We ran GGA-PBE on alpha-TeVO4 (space group P21/c) and found that its shortest distance from V to its first shell of neighbours is 1.720 Å and its longest distance from V to its first shell of neighbours is 2.086 Å.

When Hf2V2Si3Ge (space group Pm) is calculated with r2SCAN meta-GGA, the shortest distance from V to its first shell of neighbours is 2.502 Å and the longest distance from V to its first shell of neighbours is 2.884 Å.

We ran GGA-PBE on Ti2NbVO8 (space group C2/m) and found that its shortest distance from V to its first shell of neighbours is 1.997 Å and its longest distance from V to its first shell of neighbours is 2.006 Å.

When monoclinic cesium vanadium sulfide Cs4V2S5 (space group Cm, no. 8) is calculated with GGA-PBEsol, the shortest distance from V to its first shell of neighbours is 2.156 Å and the longest distance from V to its first shell of neighbours is 2.181 Å.

We ran PBE+D3(BJ) on monoclinic vanadium platinum telluride VPtTe4 (space group P2/m, no. 10) and found that its shortest distance from V to its first shell of neighbours is 2.691 Å and its longest distance from V to its first shell of neighbours is 2.718 Å.

We ran GGA-PBEsol on monoclinic ordered Na0.5Li0.5VO3 (space group C2/c, no. 15) and found that its shortest distance from V to its first shell of neighbours is 1.650 Å and its longest distance from V to its first shell of neighbours is 1.790 Å.

When Ta2VNb3C6 (space group C2/m) is calculated with r2SCAN meta-GGA, the shortest distance from V to its first shell of neighbours is 2.178 Å and the longest distance from V to its first shell of neighbours is 2.200 Å.

We ran GGA-PBEsol on monoclinic ordered Hf0.5Ti0.5VO4 (space group P2, no. 3) and found that its shortest distance from V to its first shell of neighbours is 1.884 Å and its longest distance from V to its first shell of neighbours is 1.970 Å.

We ran r2SCAN meta-GGA on monoclinic ordered Ta0.5Nb0.5VO5 (space group Pm, no. 6) (biaxially strained by +2.4% in the (100) plane, cell otherwise fixed) (remark: doubtful: two programs disagree under PBEsol) and found that its shortest distance from V to its first shell of neighbours is 1.589 Å.

We ran GGA-PBE on monoclinic niobium vanadium oxide Nb3VO8 (space group P2/m, no. 10) and found that its shortest distance from V to its first shell of neighbours is 2.016 Å and its longest distance from V to its first shell of neighbours is 2.020 Å.